We ran r2SCAN on a vacancy of Al next to a vacancy of N in wurtzite AlN (P63mc) (net spin 0 μB at charge 0 and 1 μB at charge -1) (remark: a lower electronic state was found; such values missed their lab check) and found that its Franck–Condon shift dFC in charge state 0, from the geometry of charge state -1 is 0.97 eV, its electron–phonon coupling strength (Huang–Rhys factor) in charge state 0, from the geometry of charge state -1 is 28, its accepting-mode phonon energy ħΩ for charge state 0, along the 0/-1 configuration coordinate is 30 meV, its Franck–Condon shift dFC in charge state -1, from the geometry of charge state 0 is 1.38 eV, its electron–phonon coupling strength (Huang–Rhys factor) in charge state -1, from the geometry of charge state 0 is 35 and its accepting-mode phonon energy ħΩ for charge state -1, along the 0/-1 configuration coordinate is 35 meV.
When a Ga atom (bonded to 4 O at 1.81 to 1.86 Å) (the 2nd highest in coupling of 3 such) in amorphous oxide of Ga and Zn in the atomic ratio 5:1 (defect-free quenched configuration #8) is calculated with LAK on r2SCAN geometries (remark: such values missed their lab check; a learned potential made the glass), the C_Q (e²qQ/h) of ⁷¹Ga is 10.0 MHz.
We ran HSE06 on r2SCAN+rVV10 geometries on the SWSe/SeWS bilayer of Janus WSSe in the AbA BcB configuration (εxx = εyy = +4%, atomic planes listed from the bottom, A/B/C for anions and a/b/c for cations) (remark: not checked against measurements) and found that its EVB(K) − E_(VB−1)(K) is 54 meV and its avg. ESP at upper-layer atoms minus avg. ESP at lower-layer atoms is -45.5 mV.
When an isolated [0001] wire in vacuum, 1.01 nm in diameter, of hexagonal NbSi2 (P6_222) (wire stoichiometry Nb12Si24, 36 atoms in the 1D unit cell) is calculated with PBEsol on rescaled r2SCAN geometries (remark: not checked against measurements; partly reconstructed from the ideal cut), the energy ΔE above the bulk crystalline phase (T = 0 K) is 0.857 eV atom⁻¹ and the excess energy per unit nominal surface area at 0 K is 2.39 J/m².
We ran LAK on r2SCAN geometries on an O atom (bonded to 1 In and 2 Ga; 2.89 Å from the defect) at an O vacancy holding one H (charge -1; as H on metal; the missing O was bonded to 3 Ga; nearest metals Ga at 1.6 Å, Ga at 1.8 Å, Ga at 2.5 Å, Ga at 3.4 Å and Ga at 3.6 Å) in amorphous In-Ga oxide (In:Ga = 1:5) (remark: such values missed their lab check; a learned potential made the glass; metals trap two of the electrons, and in HSE06 such forms are almost never as stable as charge +1) and found that its ¹⁷O quadrupolar coupling constant C_Q is 5.00 MHz.
When an α-In2Se3-type monolayer of Al2O3 (in a form with sixfold metals and the middle anion centred (AbCaB), on its own relaxed lattice) is calculated with r2SCAN+rVV10 (remark: not checked against measurements), the energy relative to the polar form is -53.26 meV per 5-atom cell.
When 1,3-cyclopentadiene on NiAl(100) with Al termination is calculated with rev-vdW-DF2, the shortest adsorbate-to-substrate C–Al bond distance is 2.03 Å and the maximum C-C bond length within the adsorbate is 1.57 Å.
When the reaction N2O* → N2* + O* on Ir(111) precovered with 1.9 (MeCp) per nm² (1.61 nm² cell) is calculated with rev-vdW-DF2 (remark: this method missed its lab check on clean surfaces' barriers), the forward barrier Ea,fwd, referenced to the adsorbed reactant is 0.03 eV, the activation barrier for the back reaction starting from separately adsorbed products is 2.05 eV and the apparent activation energy relative to the gas-phase reactant is -0.82 eV.
We ran RPBE ΔSCF on r2SCAN+rVV10 geometries on a C atom (bonded to 2 H and 2 C; one of 2 alike) of intact adsorbed BuNH2 on Ru(0001), with a quarter layer of O in hcp hollows (2×2) (coverage 0.99 per nm²) (remark: not checked against measurements; the hole is probably overscreened in this small cell) and found that its core-level C 1s binding-energy shift (relative to C bonded to 2 H and 2 C in gaseous BuNH2, a mean over 2 such atoms, after adding the adsorbate-free surface's work function) is -0.45 eV.
We ran r2SCAN+rVV10 on a surface O atom (bonded to H and 2 Zr, and to Co of the adsorbate; donating an H bond to O; 0.3 Å below the adsorbate-free surface's top heavy atom) beside reacted dicobalt hexacarbonyl tert-butylacetylene (rearranged) on hydroxylated monoclinic ZrO2(-111), with 4.5 bridging OH per nm² (coverage 0.75 per nm²) (remark: other products may be lower) and found that its length of the O–H bond is 0.98 Å, its distance from O to its nearest bonded Zr neighbour is 2.24 Å, its O-Zr bond length (max) is 2.39 Å, its d(O–Co_ads) is 2.02 Å and its H-to-acceptor separation in the H bond donated to oxygen is 1.90 Å.
We ran r2SCAN+rVV10 on polar orthorhombic HfO2 with Ce substituting for 12.5% of the cations ((111)-oriented film at +2% biaxial strain, single Hf28Ce4O64 special quasirandom structure, lowest unconstrained polarization-switching path found for 32 formula units) and found that its average volume per cation in the transition-state structure is 34.66 Å³ and its calculated electronic band gap (at the transition state) is 2.27 eV.
We ran r2SCAN on r2SCAN+rVV10 geometries on the reaction Si-O + HBr → Si-Br + H-O of one molecule with one Si-O bond in bond-switching model of amorphous SiO2 at normal density (scission of a representative 1.61 Å bond, with 4 O around the attacked silicon and 2 Si subtending 146° at the leaving oxygen) (remark: barely checked against measurements; the glass is a bond-switching model; probably about 0.2 eV too low, to judge by coupled cluster on molecules; the attacked bond doesn't fully break) and found that its reaction barrier measured from the free molecule and the empty glass is 2.45 eV and its Ea (from the molecule's lowest state next to the bond) is 1.01 eV.
We ran RPBE on r2SCAN geometries on an Os-for-B substitution in hexagonal ZrB2 (P6/mmm) (rich limits from the elemental reference phases or the onset of spontaneous vacancy formation, neglecting secondary compound phases) (remark: not checked against measurements; may not be converged with the cell's size) and found that its solution energy of Os under Zr-rich conditions, relative to bulk Os is 4.76 eV and its solution energy of Os under B-rich conditions, relative to bulk Os is 6.26 eV.
When a N–vacancy defect pair (N_{As}–V_{Ga}) in GaAs (lowest formation energy configuration for each q) is calculated with r2SCAN (remark: the spin is unsure), the trace of the relaxation volume tensor for q = -1, EF at the VBM is -31.3 Å³, the ΔV_rel (q = -1, EF = EC) is -49.0 Å³, the strain derivative of the defect formation energy, dE_f/dε, for biaxial tension in the (001) plane, q = -1, EF at the VBM is 162 meV/%, the lowest slope of formation energy vs. tensile strain among defect orientations, uniaxial stress along [110], charge -1, Fermi level at the valence band maximum is 29 meV/% and the formation energy change per unit tensile strain under [110] uniaxial stress, highest value over orientations, q = -1, EF at the valence band maximum is 131 meV/%.
When the reactant complex of the gas-phase ligand exchange MoH2Cp2 + Al(N(CH3)2)3 → MoH(N(CH3)2)Cp2 + AlH(N(CH3)2)2 (singlet state) is calculated with ωB97X-D3(BJ), the Al–H distance (bond formed in the reaction) is 1.91 Å and the Mayer bond order of the Al–H bond formed in the reaction is 0.18.
When a Zn atom (bonded to 4 O at 1.90 to 2.03 Å) in amorphous oxide of Ga and Zn in the atomic ratio 2:1 (defect-free quenched configuration #7) is calculated with LAK on r2SCAN geometries (remark: such values missed their lab check; a learned potential made the glass), the C_Q(⁶⁷Zn) is 24.8 MHz.